Relaxed structures from a DFT study of these cases:
- bulk polar (Pca21) HfO2; stress-free
- bulk bcc V; stress-free
- a shorted capacitor of polar (Pca21) HfO2 (111) between V(111) electrodes; 6 cation planes thick, bcc V strained to fit the film, abrupt single-domain model

They can include metastable forms, forms that only their symmetry keeps from distorting, and reference structures, such as a clean host or a free molecule. Many lattices were held, and may come from another functional. Learned potentials proposed many of the starting structures, and made any amorphous part.

A periodic stack of film and electrode (24 Hf, 48 O and 30 V atoms), relaxed in r2SCAN+rVV10 with its third lattice vector free:
102
Lattice="-3.4706 6.1986 0 -7.2375 0 0 -2.6236 1.0043 27.0377" pbc="T T T"
Hf -8.817 3.209 0.041
O -3.336 1.972 0.481
O -6.947 3.066 0.896
O -8.992 5.277 0.865
O -0.645 0.438 1.629
O -4.54 3.72 1.929
O -6.8 6.187 2.074
O -9.06 3.192 2.218
O -5.445 1.168 2.673
Hf -3.49 2.028 2.733
Hf -7.245 2.097 2.813
Hf -8.615 5.238 2.929
Hf -5.116 5.333 3.032
O -6.889 4.081 3.452
O -1.714 1.211 3.77
O -3.18 5.079 3.837
O -4.069 2.528 4.602
O -8.019 5.821 4.877
O -6.787 2.094 4.99
O -5.298 5.311 5.163
O -8.917 3.273 5.637
Hf -6.973 4.121 5.667
Hf -3.482 4.201 5.779
Hf -1.369 1.165 5.86
Hf -5.116 1.239 5.967
O -10.365 6.191 6.386
O -5.191 3.323 6.71
O -3.172 0.989 6.774
O -7.543 4.638 7.544
O -8.013 1.735 7.812
O -3.023 4.208 7.938
O -5.299 1.222 8.098
O -5.148 5.383 8.574
Hf -10.446 6.235 8.607
Hf -6.951 6.31 8.708
Hf -4.843 3.274 8.805
Hf -8.584 3.351 8.908
O -3.126 2.102 9.321
O -8.665 5.436 9.648
O -6.645 3.1 9.719
O -7.55 0.545 10.487
O -4.261 3.841 10.757
O -6.488 6.303 10.872
O -8.766 3.333 11.035
O -5.146 1.296 11.508
Hf -3.196 2.14 11.542
Hf -6.957 2.211 11.655
Hf -8.316 5.405 11.738
Hf -4.824 5.461 11.849
O -6.622 4.2 12.308
O -8.663 1.358 12.61
O -10.111 5.195 12.64
O -3.732 2.65 13.404
O -7.684 5.974 13.687
O -6.534 2.19 13.802
O -5.019 5.468 13.974
Hf -6.78 4.243 14.491
Hf -10.518 4.304 14.573
Hf -8.181 1.179 14.7
O -8.663 3.372 14.743
Hf -4.782 1.384 14.83
O -9.912 6.232 15.1
O -5.012 3.483 15.356
O -2.816 1.326 15.678
V -9.069 2.783 16.76
V -9.42 6.172 16.973
V -5.406 4.051 17.116
V -6.681 6.493 17.362
V -6.878 2.205 17.713
V -10.387 4.31 18
V -7.891 4.387 18.528
V -11.618 6.472 18.547
V -4.445 2.174 18.554
V -9.227 2.261 19.446
V -9.158 6.426 19.494
V -5.579 4.329 19.563
V -6.722 6.451 20.31
V -6.837 2.226 20.36
V -10.386 4.32 20.407
V -7.958 4.33 21.128
V -11.54 6.434 21.243
V -4.39 2.213 21.251
V -5.556 4.306 22.031
V -9.179 2.217 22.091
V -9.11 6.386 22.105
V -10.424 4.263 22.847
V -6.727 2.152 23.079
V -6.692 6.533 23.088
V -8.035 4.235 23.61
V -11.372 6.329 23.974
V -4.337 2.349 24.088
V -5.891 4.646 24.411
V -8.976 2.375 24.667
V -8.77 6.124 24.712
O -10.558 5.733 25.698
O -3.549 2.604 25.915
O -5.943 5.098 26.297
O -8.256 2.207 26.535
O -8.179 6.256 26.706
Hf -6.188 7.076 26.788
Hf -6.532 1.056 27.029
Hf -7.732 4.148 27.021
